Q: What does PBEsol give for Sr2TaTiNi2As4 (#21)?
A: The formation energy per atom is -0.78 eV per atom.

Q: What does HSE06 give for the (100) surface of HfCoGe (Pnma) (9.6 Å film)?
A: The average DOS within approximately ±0.2 eV of the Fermi level is 0.348 states/eV per atom.

Q: What does PBEsol give for RbKCdSi (#38)?
A: The compression modulus is 17 GPa.

Q: What does r²SCAN+D3(BJ) give for HfTeSe4 (C2/m)?
A: The a is 13.99 Å, the lattice constant b is 3.835 Å and the unit-cell parameter c is 6.790 Å.

Task: estimate the r²SCAN+SOC result for an Y substitutional on Zr in ZrPtGa (#190) (1/12 substitution) (remark: doubtful: it includes the strain energy of another functional's geometry).
Answer: substitution energy -0.11 eV

Task: estimate the r2SCAN result for the (001) surface plane of Mg2YPd (#63) (4.1 Å thick).
Answer: vacuum work function 2.97 eV

Task: estimate the LDA result for a neutral Al-on-Mg antisite defect in Mg2Pt4AlSi3 (#115) (relative to the pure elements, supercell of 40 atoms) (remark: doubtful: it includes the strain energy of another functional's geometry).
Answer: defect formation energy 1.04 eV

Task: estimate the PBEsol result for a Cu substitutional on W in cubic tungsten trioxide (doped with 6.25% copper) (remark: doubtful).
Answer: total spin magnetic moment of the cell 4.998 μ_B

Task: estimate the MS-PBEl result for Hf2TaS5Te (#8) (remark: doubtful: it includes the strain energy of another functional's geometry).
Answer: formation energy per atom -1.20 eV per atom

Q: What does r2SCAN give for the (001) surface plane of InAl8 (#139) (4.0 Å thick) (remark: doubtful)?
A: The average DOS within approximately ±0.2 eV of the Fermi level is 0.466 states/eV per atom.

Q: What does MS1 give for the (110) surface plane of BaSrPdAg (#216) (8.1 Å thick)?
A: The average DOS within approximately ±0.2 eV of the Fermi level is 0.639 states/eV per atom.

Q: What does HSE06 give for Au2CuSn3 (#182) (remark: doubtful: it includes the strain energy of another functional's geometry)?
A: The formation energy per atom is -0.09 eV per atom.